DFT results

Q: What does HSE12 give for a (010)-oriented surface of fergusonite gadolinium tantalate [C2/c] (16.5 Å slab)?
A: The electron affinity is 2.72 eV.